{"compound": "oxidative reaction of CH3C(O)OOH with the Si–Si linkage of the silicon model cluster SiH(OH)2–SiH3 in aqueous medium", "system": "multistep oxidation in 1 M etchant with 3 extra explicit solvent waters", "method": "r2SCAN-D4/SMD//B3LYP-D4", "remark": "this method missed its lab check; the change with temperature is unreliable", "lg(k/s⁻¹) per bond from Eyring theory at 80 °C and c(etchant) = 1 mol/L": 4.2}
{"compound": "ethylenediamine-assisted hydrolysis of the Si–O bond in the low-k organosilicate cluster model Si(CH3)3–OSiH3 in aqueous solution", "system": "with 3 extra explicit water molecules and 1 M etchant, via an associative route", "method": "LC-ωPBE-D3(BJ)/SMD//B3LYP-D4", "remark": "this method missed its lab check; the change with temperature is unreliable", "lg(k/s⁻¹) per bond from Eyring theory at 80 °C and c(etchant) = 1 mol/L": -1.8}
{"compound": "hydrolysis of the B–N bond in the SiBN cluster model B(OH)2-NHSiH3 by H2O in aqueous solution", "system": "associative reaction in pure water with 3 more waters included explicitly", "method": "ωB97M-V/C-PCM//B3LYP-D4", "remark": "this method missed its lab check; the change with temperature is unreliable", "log10(k_Eyring/s⁻¹) per bond at 80 °C in pure water": -2.1, "log10(k_Eyring/s⁻¹) per bond at 160 °C in pure water": -1.1}
{"compound": "oxidative attack of H2O2 in water on the Si–Si bond of Si(OH)2-Si at a (100)-type edge of the hydrogen-terminated Si10 cage model of silicon", "system": "multistep oxidation in 1 M etchant with 3 extra explicit solvent waters", "method": "LC-ωPBE-D3(BJ)/SMD//B3LYP-D4", "remark": "this method missed its lab check; the change with temperature is unreliable", "lg(k/s⁻¹) per bond from Eyring theory at 80 °C and c(etchant) = 1 mol/L": -3.4}
{"compound": "the aqueous cleavage of the Si-Si bond of SiH2-Si on an edge of a ten-atom cage cut from silicon and capped with H, as on a (100) face (a cluster model of silicon) by HF", "system": "3 further explicit waters, etchant at 1 mol/L, direct path with no adduct", "method": "PBE0-D3(BJ)/SMD//B3LYP-D4", "remark": "this method missed its lab check; the change with temperature is unreliable", "lg(k/s⁻¹) per bond from Eyring theory at 80 °C and c(etchant) = 1 mol/L": -5.4}
{"compound": "the aqueous cleavage of the Ga-P bond of Ga(OH)2(H2O)-PH2 (a cluster model of GaP) by OH⁻", "system": "no further explicit waters, etchant at 1 mol/L, hydrolysis", "method": "ωB97M-V/C-PCM//B3LYP-D4", "remark": "this method missed its lab check; the change with temperature is unreliable; the metal has fewer neighbors than in many solids, so may react far more easily than its film; the metal may hold too few waters; with so few waters the separated reactants lie too high, so the etchant seems too reactive; ωB97M-V's barriers on metals are below measured ones", "lg(k/s⁻¹) per bond from Eyring theory at 80 °C and c(etchant) = 1 mol/L": -1.7}
{"compound": "the aqueous cleavage of the Si-C bond of Si(OH)2F-CH3 (a cluster model of a low-k organosilicate) by water", "system": "3 further explicit waters, in pure water, direct path with no adduct", "method": "LC-ωPBE-D3(BJ)/SMD//B3LYP-D4", "remark": "this method missed its lab check; the change with temperature is unreliable", "log10(k_Eyring/s⁻¹) per bond at 80 °C in pure water": -15.9, "log10(k_Eyring/s⁻¹) per bond at 160 °C in pure water": -12.4}
{"compound": "the aqueous cleavage of the Si-O bond of Si(OH)-O at a bridgehead of the cage Si(OSiH2O)3SiH (a cluster model of SiO2) by OH⁻", "system": "3 further explicit waters, etchant at 1 mol/L, associative path", "method": "PBE0-D3(BJ)/SMD//B3LYP-D4", "remark": "this method missed its lab check; the change with temperature is unreliable", "lg(k/s⁻¹) per bond from Eyring theory at 80 °C and c(etchant) = 1 mol/L": 3.1}
{"compound": "aqueous cleavage of the Ge-O bond of Ge(OH)2F-OSiH3 (a cluster model of SiGe's oxide) by H2O2 (keeping its O-O bond)", "system": "with 3 extra explicit water molecules and 1 M etchant, via an associative route", "method": "r2SCAN-D4/SMD//B3LYP-D4", "remark": "this method missed its lab check; the change with temperature is unreliable", "lg(k/s⁻¹) per bond from Eyring theory at 80 °C and c(etchant) = 1 mol/L": 5.1}
{"compound": "Si–Ge bond-breaking reaction of water with SiH2(GeH3)-GeH3 (a cluster mimicking SiGe) promoted by aqueous ethane-1,2-diamine", "system": "with 3 extra explicit water molecules and 1 M etchant, via an associative route", "method": "PBE0-D3(BJ)/SMD//B3LYP-D4", "remark": "this method missed its lab check; the change with temperature is unreliable; ωB97M-V's barriers for Ge and SiGe are far above those from measured etch rates", "lg(k/s⁻¹) per bond from Eyring theory at 80 °C and c(etchant) = 1 mol/L": 1.3}
{"compound": "breaking of the Si–O bond in the SiO2 model compound Si(OH)2F-OSi(OH)3 by the HO2⁻ ion (its O–O bond remaining unbroken) under aqueous conditions", "system": "with 3 extra explicit water molecules and 1 M etchant, via an associative route", "method": "PBE0-D3(BJ)/SMD//B3LYP-D4", "remark": "this method missed its lab check; the change with temperature is unreliable", "lg(k/s⁻¹) per bond from Eyring theory at 80 °C and c(etchant) = 1 mol/L": 4.2}
{"compound": "the aqueous cleavage of the Si-C bond of Si(CH3)3-CH3 (a cluster model of a low-k organosilicate) by HF2⁻", "system": "3 further explicit waters, etchant at 1 mol/L, direct path with no adduct", "method": "r2SCAN-D4/SMD//B3LYP-D4", "remark": "this method missed its lab check; the change with temperature is unreliable; B3LYP-D4 and ωB97M-V disagree, so the saddle may be misplaced", "lg(k/s⁻¹) per bond from Eyring theory at 80 °C and c(etchant) = 1 mol/L": -13.3}